{"compound": "BaO6Cl2(010) surface", "space_group": "Fdd2", "system": "6.7 Å thick film", "method": "HSE06", "surface energy γ [J/m2]": 0.17}
{"compound": "CaTiF6", "space_group": "C2/m", "system": "(100) surface, 12.3 Å film", "method": "r²SCAN+rVV10", "surface energy γ [J/m2]": 0.38}
{"compound": "indium aluminum carbide (InAl2C)", "space_group": "P63/mmc", "system": "(10-10)-oriented surface, 10.8 Å thick film", "method": "PET-OMAD-S (machine-learned potential)", "surface energy γ [J/m2]": 1.19}
{"compound": "Pt7Ag4 intermetallic", "space_group": "C2/m", "system": "(001)-oriented surface, 13.4 Å thick film", "method": "HSE06", "remark": "doubtful: it includes the strain energy of another functional's geometry", "surface energy γ [J/m2]": 1.54}